Calculated properties

## amorphous phase of In-Ga-Zn-O with 1:4:1 cation stoichiometry, Ga atom (bonded to 5 O; to 4 O without the defect; 3.18 Å from the defect) at an O vacancy (charge +2; the missing O was bonded to 3 Ga; nearest metals Ga at 2.4 Å, Ga at 2.8 Å, Ga at 2.9 Å, Ga at 3.2 Å and Ga at 3.3 Å)
LAK on r2SCAN geometries results
remark: such values missed their lab check; a learned potential made the glass; includes a lasting rearrangement of the glass
quadrupole coupling C_Q of ⁷¹Ga: 16.9 MHz

## a-In-Ga-O (cation ratio In:Ga = 1:1), Ga atom (bonded to 4 O; to 5 O without the defect; 2.86 Å from the defect) at an O vacancy holding two H (charge +2; as one H on metal and a hydroxyl; the missing O was bonded to 3 Ga; nearest metals Ga at 1.9 Å, Ga at 2.0 Å, Ga at 2.4 Å, In at 3.3 Å and Ga at 3.3 Å)
LAK on r2SCAN geometries results
remark: such values missed their lab check; a learned potential made the glass
quadrupole coupling C_Q of ⁷¹Ga: -24.0 MHz

## a-Ga-Zn-O (cation ratio Ga:Zn = 1:2), Ga atom (bonded to 5 O; 3.61 Å from the defect) at an O vacancy (charge +2; the missing O was bonded to 1 Ga and 2 Zn; nearest metals Zn at 2.3 Å, Zn at 2.6 Å, Ga at 2.9 Å, Zn at 3.1 Å and Zn at 3.1 Å)
LAK on r2SCAN geometries results
remark: such values missed their lab check; a learned potential made the glass
quadrupole coupling C_Q of ⁷¹Ga: 18.2 MHz

## a-Ga-Zn-O (cation ratio Ga:Zn = 2:1), Ga atom (bonded to 4 O; 3.98 Å from the defect) at an O vacancy holding one H (charge +1; as H on metal; the missing O was bonded to 2 Ga and 2 Zn; nearest metals Ga at 2.2 Å, Zn at 2.4 Å, Ga at 2.4 Å, Zn at 2.6 Å and Ga at 3.5 Å)
LAK on r2SCAN geometries results
remark: such values missed their lab check; a learned potential made the glass; the sign means little, as η is near 1
quadrupole coupling C_Q of ⁷¹Ga: 18.1 MHz

## a-Ga-Zn-O (cation ratio Ga:Zn = 1:1), Ga atom (neighbours O at 1.82, 1.83 and 1.88 Å; H at 1.63 Å; nearest metal Ga at 3.03 Å; 1.63 Å from the defect) at an O vacancy holding one H (charge -1; as H on metal; the missing O was bonded to 1 Ga and 2 Zn; nearest metals Ga at 1.7 Å, Zn at 2.0 Å, Zn at 2.3 Å, Zn at 2.8 Å and Ga at 3.6 Å)
HSE06 on r2SCAN geometries results
remark: such values missed their lab check; a learned potential made the glass; it may ionize in a larger cell; metals trap two of the electrons; the sign means little, as η is near 1
quadrupole coupling C_Q of ⁷¹Ga: -9.2 MHz
field-gradient asymmetry η: 0.98

## amorphous phase of In-Ga-Zn-O with 2:3:1 cation stoichiometry, Ga atom (bonded to 4 O; 2.78 Å from the defect) at an O vacancy holding one H (charge +1; as H on metal; the missing O was bonded to 1 In and 2 Ga; nearest metals Ga at 1.6 Å, In at 2.5 Å, Ga at 2.8 Å, Ga at 2.8 Å and In at 3.2 Å)
HSE06 on r2SCAN geometries results
remark: such values missed their lab check; a learned potential made the glass; includes a lasting rearrangement of the glass
quadrupole coupling C_Q of ⁷¹Ga: 18.5 MHz

## amorphous phase of In-Ga-Zn-O with 3:2:1 cation stoichiometry, Ga atom (with a share of the trapped electrons; neighbours O at 1.85, 1.90 and 1.95 Å; nearest metal Ga at 2.44 Å; 1.77 Å from the defect) at an O vacancy (charge 0; the missing O was bonded to 2 In and 2 Ga; nearest metals Ga at 1.7 Å, Ga at 1.8 Å, In at 2.0 Å, In at 2.4 Å and In at 3.5 Å)
HSE06 on r2SCAN geometries results
remark: such values missed their lab check; a learned potential made the glass; includes a lasting rearrangement of the glass; the sign means little, as η is near 1
quadrupole coupling C_Q of ⁷¹Ga: 19.4 MHz
field-gradient asymmetry η: 0.92

## amorphous Ga-Zn oxide (Ga:Zn = 5:1), Ga atom (bonded to 5 O; 2.71 Å from the defect) at interstitial H (charge -1; as a hydroxyl; nearest metals Ga at 2.4 Å, Ga at 2.6 Å, Zn at 2.6 Å, Ga at 2.7 Å and Zn at 2.9 Å)
r2SCAN results
remark: such values missed their lab check; a learned potential made the glass; metals trap two of the electrons; includes a lasting rearrangement of the glass
quadrupole coupling C_Q of ⁷¹Ga: -25.5 MHz
field-gradient asymmetry η: 0.36

## a-In-Ga-O (cation ratio In:Ga = 1:2), Ga atom (bonded to 4 O; 3.73 Å from the defect) at interstitial H (charge +1; as a hydroxyl; nearest metals Ga at 2.2 Å, Ga at 2.4 Å, Ga at 2.7 Å, Ga at 2.7 Å and Ga at 2.8 Å)
HSE06 on r2SCAN geometries results
remark: such values missed their lab check; a learned potential made the glass; includes a lasting rearrangement of the glass; the sign means little, as η is near 1
quadrupole coupling C_Q of ⁷¹Ga: -10.4 MHz

## amorphous phase of In-Ga-Zn-O with 2:1:1 cation stoichiometry, Ga atom (bonded to 5 O; 3.46 Å from the defect) at an O vacancy (charge +2; the missing O was bonded to 2 In and 1 Ga; nearest metals In at 2.0 Å, In at 2.3 Å, Ga at 2.5 Å, In at 3.1 Å and In at 3.4 Å)
r2SCAN results
remark: such values missed their lab check; a learned potential made the glass; includes a lasting rearrangement of the glass
quadrupole coupling C_Q of ⁷¹Ga: -22.2 MHz
field-gradient asymmetry η: 0.61

## amorphous In-Ga oxide (In:Ga = 1:5), Ga atom (with a share of the trapped electrons; neighbours O at 1.89, 2.00 and 2.04 Å; nearest metal Ga at 2.83 Å; 1.51 Å from the defect) at an O vacancy (charge 0; the missing O was bonded to 4 Ga; nearest metals Ga at 1.5 Å, Ga at 2.0 Å, Ga at 2.3 Å, Ga at 2.4 Å and Ga at 3.3 Å)
LAK on r2SCAN geometries results
remark: such values missed their lab check; a learned potential made the glass
quadrupole coupling C_Q of ⁷¹Ga: 27.5 MHz
field-gradient asymmetry η: 0.79

## amorphous InGaZnO4 of low density (4.75 g/cm³), Ga atom (bonded to 4 O; 1.68 Å from the defect) at an O vacancy (charge +2; the missing O was bonded to 2 Ga and 2 Zn; nearest metals Ga at 1.7 Å, Zn at 2.1 Å, Ga at 2.5 Å, Zn at 2.7 Å and Ga at 3.1 Å)
HSE06 on r2SCAN geometries results
remark: such values missed their lab check; a learned potential made the glass; includes a lasting rearrangement of the glass
quadrupole coupling C_Q of ⁷¹Ga: 16.6 MHz

## amorphous Ga2O3, Ga atom (bonded to 5 O; 3.41 Å from the defect) at an O vacancy (charge +2; the missing O was bonded to 3 Ga; nearest metals Ga at 1.6 Å, Ga at 2.1 Å, Ga at 2.2 Å, Ga at 3.1 Å and Ga at 3.3 Å)
LAK on r2SCAN geometries results
remark: such values missed their lab check; a learned potential made the glass; includes a lasting rearrangement of the glass
quadrupole coupling C_Q of ⁷¹Ga: 23.6 MHz

## amorphous phase of In-Ga-Zn-O with 1:3:2 cation stoichiometry, Ga atom (bonded to 4 O; 3.36 Å from the defect) at an O vacancy holding one H (charge -1; as H on metal; the missing O was bonded to 2 Ga and 1 Zn; nearest metals Ga at 1.5 Å, Ga at 1.6 Å, Zn at 2.0 Å, Ga at 3.5 Å and Zn at 3.5 Å)
HSE06 on r2SCAN geometries results
remark: such values missed their lab check; a learned potential made the glass; metals trap two of the electrons, and in HSE06 such forms are almost never as stable as charge +1
quadrupole coupling C_Q of ⁷¹Ga: -21.6 MHz

## amorphous phase of In-Ga-Zn-O with 2:1:2 cation stoichiometry, Ga atom (bonded to 4 O; 3.55 Å from the defect) (the lower in coupling of 2 such) at an O vacancy with one H 2.2 Å away (charge -1; as H on metal; the missing O was bonded to 2 In and 1 Zn; the metals nearest to the vacant site are Zn at 1.7 Å, In at 2.0 Å, In at 2.4 Å, Zn at 2.9 Å and Ga at 3.5 Å)
r2SCAN results
remark: such values missed their lab check; a learned potential made the glass; metals trap two of the electrons, and in HSE06 such forms are almost never as stable as charge +1
quadrupole coupling C_Q of ⁷¹Ga: -19.8 MHz
field-gradient asymmetry η: 0.32

## amorphous In-Ga-Zn oxide (In:Ga:Zn = 4:2:3), Ga atom (bonded to 4 O; 3.69 Å from the defect) at an O vacancy (charge 0; the missing O was bonded to 2 In and 2 Zn; nearest metals Zn at 1.8 Å, In at 1.9 Å, Zn at 2.1 Å, In at 2.4 Å and Ga at 3.4 Å)
LAK on r2SCAN geometries results
remark: such values missed their lab check; a learned potential made the glass
quadrupole coupling C_Q of ⁷¹Ga: -9.2 MHz